Calculated properties

Task: estimate the rev-vdW-DF2 result for CH2* on Cl-precovered Mo(110), 8.9 Cl nm⁻² (cell cross-section 1.12 nm^2) (remark: the layer rearranges into a higher form than its reference, and a lower one may exist).
Answer: shortest C–Mo bond length between adsorbate and surface 2.19 Å, shortest H–Mo bond length between adsorbate and surface 1.97 Å and maximum C-H bond length within the adsorbate 1.16 Å